At the DFT-r2SCAN level, AlBiS (Cmc21) (under biaxial strain of -2% in the (001) plane) shows a distance from Al to its farthest first-shell neighbor of 2.355 angstrom and a lattice strain Δd/d0 of the (001) planes of 0.821 %.
According to DFT-r2SCAN, AlPd2Sn (P21/c) (uniaxial strain ε = -2.4% along [001]) has a distance from Al to its farthest first-shell neighbor of 3.042 angstrom and an average transverse strain of 0.983 %.
According to DFT-r2SCAN, Al3Ga2P5 (Cm) (uniaxial strain ε = -1.5% along [100]) has a distance from Al to its farthest first-shell neighbor of 2.364 angstrom and an average transverse strain of 0.313 %.
At the DFT-PBEsol level, AlNbO4 (P21212) (-1% biaxial strain in the (100) plane) shows a distance from Al to its farthest first-shell neighbor of 1.988 angstrom and a lattice strain Δd/d0 of the (100) planes of 1.070 %.
At the DFT-PBEsol level, Al5FeV2 (Cmmm) (under 10 GPa pressure) shows a distance from Al to its farthest first-shell neighbor of 2.698 angstrom and a relative change in volume ΔV/V0 of -6.624 %.
According to DFT-r2SCAN, Al3Se2Te2 (C2/m) (under biaxial strain of +0.75% in the (100) plane) has a distance from Al to its farthest first-shell neighbor of 2.953 angstrom and a lattice strain Δd/d0 of the (100) planes of -0.393 %.
At the DFT-PBEsol level, AlB2Mn2 MAB phase shows a distance from Al to its farthest first-shell neighbor of 2.261 angstrom.
At the DFT-r2SCAN level, Al6CuRu2 (C2/m) (uniaxial strain ε = -1.2% along [100]) shows a distance from Al to its farthest first-shell neighbor of 3.187 angstrom and an average transverse strain of 0.391 %.
At the DFT-r2SCAN level, AlCo3Mo2 (Cmmm) (under 2 GPa pressure) shows a distance from Al to its farthest first-shell neighbor of 2.694 angstrom and a relative change in volume ΔV/V0 of -0.796 %.
At the DFT-r2SCAN level, Ag2Al (Pmmn) (under biaxial strain of -1.5% in the (001) plane) shows a distance from Al to its farthest first-shell neighbor of 2.923 angstrom and a lattice strain Δd/d0 of the (001) planes of 1.498 %.
At the DFT-r2SCAN level, IrCuAl2 (Cmme) (-2.4% uniaxial strain along [010]) shows a distance from Al to its farthest first-shell neighbor of 3.134 angstrom and an average transverse strain of 0.602 %.
At the DFT-r2SCAN level, Al2MoNbTi (P-1) (uniaxial strain ε = +2% along [001]) shows a distance from Al to its farthest first-shell neighbor of 3.235 angstrom and an average transverse strain of -0.680 %.